crystal; space group; system; lab value; theory; remark; result
NH2NH adsorbed on Ru(0001) precovered with 9.8 O per nm²; -; 1.02 nm² cell; -; r2SCAN+rVV10//rev-vdW-DF2; the same calculation in rev-vdW-DF2 missed its lab check on clean surfaces; "formation energy relative to NH3(g) and H2(g) 0.07 eV; change in adsorption energy relative to the clean surface (positive = weaker binding) 0.01 eV"
N on O's site in amorphous In-Ga-Zn oxide (In:Ga:Zn = 3:1:2); -; charge +1, as N bonded to an O, with O bonded to Zn at 1.94 Å, In at 2.38 Å, In at 2.44 Å, and N bonded to Zn at 1.99 Å, In at 2.13 Å, In at 2.34 Å; -; DFT-r2SCAN; a learned potential made the glass; "d(O–N) 1.528 angstrom; highest defect-mode frequency in the harmonic, fixed-host approximation 763 cm⁻¹; Bader charge q_Bader of that O -0.91 e; Bader charge q_Bader of that N -0.87 e"
rock-salt ZrP; -; -; a = 5.27 Å (NaCl type); DFT-r2SCAN; -; a 5.2914 angstrom
polar orthorhombic (Pca21) Hf0.5Zr0.5O2 with Al on 6.25% of the cation sites and compensating vacancies on 1.56% of the O sites; -; (001) film at 0% biaxial strain, one quasi-random Hf15Zr15Al2O63 cell, single domain, axis 1 the long one and 3 along the polarization as counted from fluorite; -; DFT (LDA); not checked against measurements; "stiffness coefficient C44 73 GPa; stiffness coefficient C55 69 GPa; stiffness coefficient C66 111 GPa"
gas-phase reaction Mg(iPr-amd)2 + NH3 → Mg(NH2)(iPr-amd) + HiPr-amd; -; iPr-amd: N,N'-diisopropylacetamidinato; -; transition-state theory on PBE0-D3(BJ); "not checked against measurements; the saddle lies below the separated products; the reactants first form a complex; the barrier from the reactants' complex may be much higher"; "log10 of the pseudo-first-order rate coefficient (s⁻¹) at 200 °C under 100 Pa of the co-reactant -3.0; log10 of the pseudo-first-order rate coefficient (s⁻¹) at 300 °C under 100 Pa of the co-reactant -0.6; log10 of the pseudo-first-order rate coefficient (s⁻¹) at 400 °C under 100 Pa of the co-reactant 1.1"
4H-SiC; P63mc; interstitial H next to interstitial O, 4H polytype, charge 0, spin 1/2, about C1 symmetry, nucleus: O with 1 C at 1.41 Å and 2 Si at 1.73 to 1.87 Å, part of the defect, 1.87 Å from the atom with the most spin; -; DFT-HSE06; this charge is never the stable one; "¹⁷O principal hyperfine coupling constant (smallest in magnitude) -62.1 MHz; ¹⁷O principal hyperfine coupling constant (middle by magnitude) -62.3 MHz; oxygen-17 hyperfine interaction tensor eigenvalue farthest from zero -63.3 MHz; core-polarization contribution to the ¹⁷O isotropic hyperfine coupling constant -1.23 MHz"
bare rutile SnO2(110); -; "Cl atom (in Cl3Hf; bonded to Hf) of the adsorbed product of the step HfCl4 → HfCl3* + Cl*, coverage 0.78 per nm²"; -; PBEsol ΔSCF on r2SCAN+rVV10 geometries; "its lab check passed, but had no case like this; the product may have lower forms"; Cl 2p3/2 XPS binding energy referred to the vacuum level of the surface before adsorption and calibrated to a single measured peak 205.05 eV
perovskite polymorph of PbHfO3; -; stress-free, space group R3c, pseudocubic axes a ≤ b ≤ c; -; DFT-PBEsol; not checked against measurements; "mean polar displacement Δ_Hf along a 0.100 angstrom; average polar displacement of Hf along b 0.100 angstrom; site-averaged Hf polar displacement δ_c 0.100 angstrom"